Simulation summary

With DFT (PBEsol), we obtain for Fe-site Ti (Ti_Fe) in ε-iron monosilicide (1 out of 16) a net spin magnetization integrated over the cell of 2 μ_B and a maximum site-projected spin moment of 0.402 μ_B.
With r2SCAN meta-GGA, we obtain for Mo-site vanadium in molybdenum sulfide Mo3S4 (R-3) (1 out of 12) (remark: doubtful: the moment doesn't fit the electron count, so bands are partly filled on this k-mesh) a net spin magnetization integrated over the cell of 1.228 μ_B and a maximum site-projected spin moment of 1.084 μ_B.
With DFT-LDA, we obtain for Cd-site Si (Si_Cd) in dicadmium stannate (Pbam) (1 out of 8) (remark: doubtful) a net spin magnetization integrated over the cell of 0.462 μ_B and a maximum site-projected spin moment of 0.129 μ_B.
With DFT (PBEsol), we obtain for a neutral Tl vacancy in Pr3Tl (Pm-3m) (32-atom cell) (remark: doubtful) a net spin magnetization integrated over the cell of 63.61 μ_B.
With r2SCAN+rVV10, we obtain for Zn-site Ru (Ru_Zn) in zinc orthosilicate-II (1 out of 16) (remark: doubtful: a missing or small moment may come from starting with too little spin, or none) a net spin magnetization integrated over the cell of 2 μ_B and a maximum site-projected spin moment of 1.359 μ_B.
With MS1, we obtain for P substituting for O (site 1 of 3) in Al2O3 (P21/c) (4.17% P) a net spin magnetization integrated over the cell of 1.002 μ_B and a maximum site-projected spin moment of 0.323 μ_B.
Calculations on a neutral Cs vacancy defect (v_Cs) in cesium lithium magnesium sulfide CsLiMgS2 (I-4m2) (25-atom simulation cell) with optPBE-vdW yield a net spin magnetization integrated over the cell of 0.951 μ_B and a maximum site-projected spin moment of 0.083 μ_B.
Calculations on a neutral Al-on-As antisite (Al_As) (next to 2 Al and 2 Ga) in ordered Ga0.8Al0.2P0.6As0.4 (Cm) (30-atom simulation cell) with r2SCAN meta-GGA (remark: doubtful: the moment doesn't fit the electron count, so bands are partly filled on this k-mesh) yield a net spin magnetization integrated over the cell of 0.606 μ_B and a maximum site-projected spin moment of 0.091 μ_B.